Computed values

crystal  symmetry  functional  remark  result  measured
Zr6C2O  P42/mnm  CHGNet 0.3.0 (machine-learned potential)  -  lowest zone-center optical phonon frequency (negative if imaginary) -73.29 cm⁻¹  -
CrSi2  P4/mmm  HSE06  not the ground state  computed bandgap energy 0.00 eV  CrSi2 (hexagonal): band gap 0.35 eV (indirect, optical measurements)
BaCaO7V2  C2  r2SCAN  doubtful  electron effective mass m* 3.23 m0  -
Ag2CuSiSe4  I-42m  r2SCAN  -  ΔEf -0.28 eV/atom  -